First-principles data

DFT (r2SCAN) predicts that hexagonal YAuSi (space group P63/mmc, no. 194) has an ε′(633 nm) of -7.0 and an imaginary relative permittivity (2nk) at 633 nm of 15.
DFT (r2SCAN) predicts that Ru3Ir5 (space group Pmm2) has an ε′(633 nm) of -2.5 and an imaginary relative permittivity (2nk) at 633 nm of 38.
DFT (r2SCAN) gives orthorhombic WMoCo (space group Fddd, no. 70) an ε′(633 nm) of 7.6 and an imaginary relative permittivity (2nk) at 633 nm of 38.
DFT (r2SCAN) gives orthorhombic Ag5Sb3 (space group Cmmm, no. 65) an ε′(633 nm) of -14 and an imaginary relative permittivity (2nk) at 633 nm of 19.
DFT (r2SCAN) gives hexagonal Hf3InC2 (space group P63/mmc, no. 194) an ε′(633 nm) of 6.9 and an imaginary relative permittivity (2nk) at 633 nm of 17.
DFT (r2SCAN) predicts that orthorhombic Ca2Cu (space group Pnma, no. 62) has an ε′(633 nm) of -12 and an imaginary relative permittivity (2nk) at 633 nm of 8.3.
DFT (r2SCAN) gives cubic AgIn7 (space group Fm-3m, no. 225) an ε′(633 nm) of -42 and an imaginary relative permittivity (2nk) at 633 nm of 15.
DFT (r2SCAN) predicts that tetragonal Y2Sc2Ga2O (space group I4/mmm, no. 139) has an ε′(633 nm) of -0.61 and an imaginary relative permittivity (2nk) at 633 nm of 15.
DFT (r2SCAN) predicts that tetragonal ZrPd5Sb (space group P4/mmm, no. 123) has an ε′(633 nm) of 8.6 and an imaginary relative permittivity (2nk) at 633 nm of 32.
DFT (r2SCAN) predicts that tetragonal Zr3Tc2Al (space group P4/mmm, no. 123) has an ε′(633 nm) of 17 and an imaginary relative permittivity (2nk) at 633 nm of 27.
DFT (r2SCAN) gives orthorhombic Zr4GeN2 (space group Cmcm, no. 63) an ε′(633 nm) of -0.94 and an imaginary relative permittivity (2nk) at 633 nm of 19.
DFT (r2SCAN) predicts that hexagonal EuAu5 (space group P6/mmm, no. 191) has an ε′(633 nm) of -4.4 and an imaginary relative permittivity (2nk) at 633 nm of 9.7.